Calculated properties

Q: What does r²SCAN give for Ga₂Si₂O₇ (space group P2₁/c, monoclinic)?
A: The density is 4.24 g/cm³, the energy above competing phases is 32 meV/atom and the cohesive energy is 5.74 eV/atom.

Q: What does r²SCAN give for pyrochlore Mn₂Sb₂O₇?
A: The density is 5.89 g/cm³, the energy above competing phases is 87 meV/atom and the cohesive energy is 4.51 eV/atom.

Q: What does r²SCAN give for Mg₂CdTe₃ (space group Cmc2₁, orthorhombic)?
A: The density is 4.39 g/cm³, the energy above competing phases is 3 meV/atom and the cohesive energy is 2.78 eV/atom.

Task: estimate the GGA-PBEsol result for Ni₄AlSi₃ (space group R3, rhombohedral).
Answer: density 6.38 g/cm³, energy above competing phases 34 meV/atom and states at Fermi level 0.30 per eV per atom

Task: estimate the r²SCAN result for CuZn2AlTe4 (space group I-42m).
Answer: density 5.43 g/cm³, energy above competing phases 0 meV/atom and cohesive energy 2.94 eV/atom

Measurements on RhSi (P213) find a density of 8.5 g/cm³ (B20, X-ray density).
Task: estimate the r²SCAN result for B20 RhSi (space group P2₁3, cubic).
Answer: density 8.47 g/cm³, energy above competing phases 41 meV/atom, cohesive energy 5.85 eV/atom and states at Fermi level 0.12 per eV per atom

Q: What does r2SCAN+U give for CaMnGe2O6 (space group C2/c)?
A: The density is 4.50 g/cm³ and the energy above competing phases is -12 meV/atom.

Task: estimate the r2SCAN+rVV10 result for Sr₂CdSbP (space group Cmc2₁, orthorhombic).
Answer: density 4.88 g/cm³, energy above competing phases 3 meV/atom and cohesive energy 3.37 eV/atom

In the lab, CuNb2O6 (phase not stated) shows a density of 5.6 g/cm³.
Q: What does r2SCAN+U give for CuNb2O6 (space group Pbcn)?
A: The density is 5.63 g/cm³ and the energy above competing phases is -3 meV/atom.

Q: What does r2SCAN+rVV10 give for Rb₂Sb₃Te₆ (space group C2/m, monoclinic)?
A: The density is 5.11 g/cm³, the energy above competing phases is 36 meV/atom, the cohesive energy is 2.72 eV/atom and the states at Fermi level is 0.48 per eV per atom.

Q: What does MS2 give for Y2Cu2Sn (space group Cmmm)?
A: The density is 6.67 g/cm³ and the states at Fermi level is 0.74 per eV per atom.

Measurements on HfB (Pnma) find a density of 12.19 g/cm³ (orthorhombic, theoretical density).
Q: What does r²SCAN give for FeB-type HfB?
A: The density is 12.17 g/cm³, the energy above competing phases is 14 meV/atom, the cohesive energy is 7.07 eV/atom and the states at Fermi level is 0.37 per eV per atom.

Task: estimate the r²SCAN result for Nd₂Pd₃Pb₅ (space group Cmc2₁, orthorhombic).
Answer: density 11.12 g/cm³, energy above competing phases 1 meV/atom and states at Fermi level 0.52 per eV per atom

Q: What does r²SCAN give for PuNi3-type YIr₃?
A: The density is 15.75 g/cm³, the energy above competing phases is 11 meV/atom, the cohesive energy is 7.00 eV/atom and the states at Fermi level is 0.91 per eV per atom.

Experiment gives AlPO4 (phase not stated) a density of 2618 kg/m³ (single crystal).
Task: estimate the r²SCAN result for AlPO4 (space group I-4).
Answer: density 2.21 g/cm³, energy above competing phases 7 meV/atom and cohesive energy 5.90 eV/atom

Task: estimate the r²SCAN result for Ag₂AlBS₄ (space group I-4, tetragonal).
Answer: density 4.26 g/cm³, energy above competing phases 29 meV/atom and cohesive energy 4.02 eV/atom

Task: estimate the r2SCAN+rVV10 result for Sc6Bi5Te (space group C2/m).
Answer: density 7.53 g/cm³, energy above competing phases 5 meV/atom, cohesive energy 4.32 eV/atom and states at Fermi level 0.26 per eV per atom

Q: What does r²SCAN give for LiErS₂ (space group R-3m, rhombohedral)?
A: The density is 4.97 g/cm³ and the energy above competing phases is -65 meV/atom.

Q: What does r²SCAN give for spinel MgRh₂O₄?
A: The density is 6.26 g/cm³, the energy above competing phases is -8 meV/atom and the cohesive energy is 4.92 eV/atom.

Q: What does r²SCAN give for AgSn2Te3 (space group Immm)?
A: The density is 6.90 g/cm³, the energy above competing phases is 15 meV/atom, the cohesive energy is 2.90 eV/atom and the states at Fermi level is 0.36 per eV per atom.

When DyAgTe2 (P-421m) is measured, the density is 7.5 g/cm³ (tetragonal, AgGdTe2 type, X-ray).
Q: What does r²SCAN give for DyAgTe₂ (space group P-42₁m, tetragonal)?
A: The density is 7.35 g/cm³ and the energy above competing phases is 3 meV/atom.

In the lab, Mn7SiO12 (I41/acd) shows a density of 4.8 g/cm³ (braunite).
Task: estimate the r²SCAN result for braunite (Mn₇SiO₁₂).
Answer: density 4.82 g/cm³, energy above competing phases -14 meV/atom and cohesive energy 5.30 eV/atom

Task: estimate the rev-vdW-DF2 result for LaIr2As2 (space group P4/nmm).
Answer: density 11.95 g/cm³, energy above competing phases -8 meV/atom and states at Fermi level 0.58 per eV per atom

Task: estimate the r2SCAN+rVV10 result for ScGeTe₄ (space group Cmc2₁, orthorhombic).
Answer: density 5.85 g/cm³, energy above competing phases 52 meV/atom, cohesive energy 3.62 eV/atom and states at Fermi level 0.29 per eV per atom